First-principles data

* 2-atom tantalum cluster on the (111) surface of rhodium, most stable configuration found, no reaction with the surface: DFT-PBEsol (remark: the same calculation in r2SCAN+rVV10 missed its lab check) energy per atom to break the cluster up completely into isolated adatoms on the surface -0.21 eV, dissociation energy for loss of one atom as an isolated adatom -0.43 eV, formation energy per atom relative to the bulk metal 0.44 eV, energy released per atom on forming the adsorbed cluster from free gas-phase atoms (positive if exothermic) 8.49 eV
* In_5 on clean Ge(100)-p(2×2) with buckled dimers, most stable configuration found, no reaction with the surface: rev-vdW-DF2 (remark: the same calculation in r2SCAN+rVV10 missed its lab check; a cluster changed between flat and heaped in this method; the flat form isn't level) energy per atom to break the cluster up completely into isolated adatoms on the surface 0.12 eV, energy released per atom on forming the adsorbed cluster from free gas-phase atoms (positive if exothermic) 2.57 eV, splitting energy into 3-atom + 2-atom adsorbed clusters 0.22 eV
* a 4-atom Sn cluster on Mo(110), with half a layer of O in threefold hollows (2×1), lowest form found, unreacted with the surface: RPBE (remark: the same calculation in r2SCAN+rVV10 missed its lab check; a larger cell may hold a lower, longer shape) energy per atom to break the cluster up completely into isolated adatoms on the surface -0.15 eV, dissociation energy for loss of one atom as an isolated adatom -0.42 eV, energy released per atom on forming the adsorbed cluster from free gas-phase atoms (positive if exothermic) 2.66 eV, splitting energy into 2-atom + 2-atom adsorbed clusters -0.52 eV
* Rh_5 cluster on α-cristobalite SiO₂(101) with 4.9 single silanols per nm², most stable configuration found, no reaction with the surface: DFT-PBEsol (remark: the same calculation in r2SCAN+rVV10 missed its lab check; may include a change of the surface itself; the intact adatom is only metastable; rests on an intact structure that is metastable against reacting with the surface; a cluster changed between flat and heaped in this method) energy per atom to break the cluster up completely into isolated adatoms on the surface 1.91 eV, dissociation energy for loss of one atom as an isolated adatom 2.71 eV
* RuAl(110)-supported Al_2 cluster (bare support), most stable configuration found, no reaction with the surface: r²SCAN+rVV10 (remark: this method missed its lab check; the program warned about an electronic state; the slab's magnetism may be an artefact) energy per atom to break the cluster up completely into isolated adatoms on the surface 0.04 eV, dissociation energy for loss of one atom as an isolated adatom 0.07 eV, formation energy per atom relative to the bulk metal -0.83 eV, energy released per atom on forming the adsorbed cluster from free gas-phase atoms (positive if exothermic) 4.57 eV
* Re_6 cluster adsorbed on a freestanding MoS₂ monolayer with a top-side S vacancy concentration of 1/16, most stable configuration found, no reaction with the surface: DFT-PBEsol (remark: the same calculation in r2SCAN+rVV10 missed its lab check; each separated part has a vacancy of its own) energy per atom to break the cluster up completely into isolated adatoms on the surface 1.14 eV
* Ag_5 cluster on monolayer MoSe₂, most stable configuration found, no reaction with the surface: rev-vdW-DF2 (remark: the same calculation in r2SCAN+rVV10 missed its lab check) energy per atom to break the cluster up completely into isolated adatoms on the surface 0.89 eV, dissociation energy for loss of one atom as an isolated adatom 1.17 eV, formation energy per atom relative to the bulk metal 1.18 eV, energy released per atom on forming the adsorbed cluster from free gas-phase atoms (positive if exothermic) 1.58 eV, splitting energy into 3-atom + 2-atom adsorbed clusters 1.38 eV
* AlN(101̄0)-supported Re_5 cluster (bare support), most stable configuration found, no reaction with the surface: DFT-PBEsol (remark: the same calculation in r2SCAN+rVV10 missed its lab check; a larger cell may hold a lower, longer shape) energy per atom to break the cluster up completely into isolated adatoms on the surface 2.60 eV, dissociation energy for loss of one atom as an isolated adatom 3.32 eV, formation energy per atom relative to the bulk metal 2.78 eV, energy released per atom on forming the adsorbed cluster from free gas-phase atoms (positive if exothermic) 6.01 eV, splitting energy into 3-atom + 2-atom adsorbed clusters 3.36 eV
* GaN(101̄0)-supported Zn_5 cluster (bare support), most stable configuration found, no reaction with the surface: rev-vdW-DF2 (remark: the same calculation in r2SCAN+rVV10 missed its lab check) energy per atom to break the cluster up completely into isolated adatoms on the surface 0.15 eV, dissociation energy for loss of one atom as an isolated adatom 0.43 eV, formation energy per atom relative to the bulk metal 0.12 eV, energy released per atom on forming the adsorbed cluster from free gas-phase atoms (positive if exothermic) 0.99 eV, splitting energy into 3-atom + 2-atom adsorbed clusters 0.68 eV
* Fe_2 cluster on monolayer MoTe₂, most stable configuration found, no reaction with the surface: rev-vdW-DF2 (remark: the same calculation in r2SCAN+rVV10 missed its lab check; an atom lies within the surface; includes the cost of raising sunken adatoms to the surface; rests on an intact structure that is metastable against reacting with the surface) energy per atom to break the cluster up completely into isolated adatoms on the surface -1.01 eV, dissociation energy for loss of one atom as an isolated adatom -2.03 eV
* a 5-atom Mn cluster on bare TaC(100), lowest form found, unreacted with the surface: RPBE (remark: the same calculation in r2SCAN+rVV10 missed its lab check) energy per atom to break the cluster up completely into isolated adatoms on the surface 0.84 eV, dissociation energy for loss of one atom as an isolated adatom 1.09 eV, energy released per atom on forming the adsorbed cluster from free gas-phase atoms (positive if exothermic) 2.53 eV, splitting energy into 3-atom + 2-atom adsorbed clusters 1.55 eV
* RuO₂(110)-supported Al_6 cluster (bare support), most stable configuration found, no reaction with the surface: DFT-PBEsol (remark: the same calculation in r2SCAN+rVV10 missed its lab check; a larger cell may hold a lower, longer shape; rests on an intact structure that is metastable against reacting with the surface; the slab's magnetism may be an artefact) energy per atom to break the cluster up completely into isolated adatoms on the surface 0.27 eV, dissociation energy for loss of one atom as an isolated adatom 0.56 eV, formation energy per atom relative to the bulk metal -1.02 eV, energy released per atom on forming the adsorbed cluster from free gas-phase atoms (positive if exothermic) 4.83 eV, splitting energy into 4-atom + 2-atom adsorbed clusters -0.56 eV, splitting energy into 3-atom + 3-atom adsorbed clusters 0.22 eV